{"formula": "calcium fluoride", "sg": "No. 225", "case": "CaF2 prototype, tensile axis ∥ [100], all other σ_ij = 0", "xc": "r2SCAN", "remark": "past the first instability in r2SCAN", "shortest F–F bond length at peak stress among bonds present in the unstrained crystal [Å]": 2.73, "length of the longest original F–F bond at the stress maximum [Å]": 4.08, "minimum Ca–F distance at maximum stress among atoms that are neighbors in the unstrained crystal [Å]": 2.81, "maximum Ca–F bond length at peak stress (bonds as defined in the unstrained crystal) [Å]": 2.81}